According to optPBE-vdW, the Sb_S defect in AsS in C2/m, #12 (1 out of 24) has a DOS within ~0.4 eV of EF of 0.101 states/eV per atom. At the HSE12 level, the Bi_Sb defect (site 2 of 2) in AuSb4Te7 in P-3m1, #164 (1 out of 12) shows a DOS within ~0.4 eV of EF of 0.246 states/eV per atom. According to r2SCAN+rVV10, Sc2FeAl4Si2 in I4/mmm, #139 has a DOS within ~0.4 eV of EF of 0.401 states/eV per atom. At the HISS level, RhPtGa4 in P4/mmm, #123 (remark: doubtful) shows a DOS within ~0.4 eV of EF of 0.389 states/eV per atom. At the r2SCAN+SOC level, Ba4Ge2O in P21/m, #11 shows a DOS within ~0.4 eV of EF of 0.289 states/eV per atom. At the TM level, Cr substituting for Fe in Fe2AlGe in Fm-3m (1 in 16) shows a DOS within ~0.4 eV of EF of 0.787 states/eV per atom, a spin polarisation near the Fermi level of -5.16 % and a max. atomic spin moment ms of 2.289 μ_B. According to TM, the neutral V_Ge defect in Hf2TaGe2 in P4/mbm, #127 (30-atom simulation cell) has a DOS within ~0.4 eV of EF of 0.554 states/eV per atom. At the r2SCAN+SOC level, NbIr3 in P63/mmc, #194 shows a DOS within ~0.4 eV of EF of 0.396 states/eV per atom. At the BEEF-vdW level, Ti2Co2Ni2GaAl in P-4m2, #115 shows a DOS within ~0.4 eV of EF of 0.871 states/eV per atom, a spin polarisation near the Fermi level of -5.82 % and a max. atomic spin moment ms of 0.460 μ_B. According to r²SCAN, the Hg_Ga defect (site 4 of 6) in Ga3AlN3As in Pm, #6 (1 out of 12) has a DOS within ~0.4 eV of EF of 0.043 states/eV per atom. According to HSE06, Sr2IrPt3Ga4 in P-4m2, #115 has a DOS within ~0.4 eV of EF of 0.333 states/eV per atom. According to r2SCAN+SOC, Mg substituting for Rh in Ti2Rh in I4/mmm (1 in 9) has a DOS within ~0.4 eV of EF of 0.608 states/eV per atom. At the r²SCAN level, Hf substituting for Sc in MgLaSc2Pd4 in R-3m (1 in 8) shows a DOS within ~0.4 eV of EF of 0.615 states/eV per atom. At the HSE06 level, the In_Sn defect in MgZr6Sn in P-6m2, #187 (1 out of 6) shows a DOS within ~0.4 eV of EF of 0.682 states/eV per atom. According to LDA, Ta2Nb3VC3 in P3m1 has a DOS within ~0.4 eV of EF of 0.494 states/eV per atom. At the BEEF-vdW level, Na2TcI6 in R-3, #148 shows a DOS within ~0.4 eV of EF of 0.912 states/eV per atom.